r²SCAN+U run on Ag3FeV2O8 in C2/c finished: bulk modulus K = 94 GPa
r²SCAN run on Cd1 S3 Zn2 in Cc finished: bulk modulus K = 72 GPa
r²SCAN+rVV10 run on Cs1 S3 Sc1 Zn1 in Cmcm finished: bulk modulus K = 38 GPa
r²SCAN run on Ba1 Cl1 O2 Sb1 in Cmcm finished: bulk modulus K = 48 GPa
r²SCAN run on Ga1 Ni14 Sn1 in P4/mmm finished: bulk modulus K = 202 GPa
GGA-PBEsol run on Ga1 O3 Si1 in P-31m finished: bulk modulus K = 149 GPa
r²SCAN run on TiTaC2 in I41/amd finished: bulk modulus K = 303 GPa
r²SCAN run on As3 Ga1 In2 in I-4m2 finished: bulk modulus K = 61 GPa
r²SCAN+rVV10 run on RuAuBe2 in Fm-3m finished: bulk modulus K = 215 GPa
r²SCAN run on Co1 Cu2 S4 Sn1 in I-42m finished: bulk modulus K = 78 GPa
r²SCAN+rVV10 run on Pb1 Te1 Y2 in P4/mmm finished: bulk modulus K = 62 GPa
r²SCAN run on Ta3Ge in I-4 finished: bulk modulus K = 211 GPa